We ran HSE06 on r²SCAN geometries on the 28 In atoms in In-Ga-Zn oxide (amorphous, 2:2:1 metal atomic ratio) (defect-free, quenched sample 6) (remark: such values missed their lab check, which had only other elements; a learned potential made the glass) and found that its absolute indium-115 quadrupolar coupling C_Q averaged over all indium atoms is 231 MHz, its mean absolute ¹¹⁵In quadrupolar coupling constant C_Q over the 18 sites coordinated by 5 O atoms is 224 MHz and its mean absolute ¹¹⁵In quadrupolar coupling constant C_Q over the 9 sites coordinated by 6 O atoms is 243 MHz.